Calculated properties

| compound | space group | method | density [g/cm³] | formation energy ΔE_cp relative to the most competing phases [meV per atom] | crystal binding energy relative to isolated atoms [eV/atom] | D(E_F) [per eV per atom] | lab value |
|---|---|---|---|---|---|---|---|
| HfP2 | Pnma | r2SCAN | 8.11 | 6 | 5.39 | 0.11 | density = 8.165 g/cm³ (X-ray) |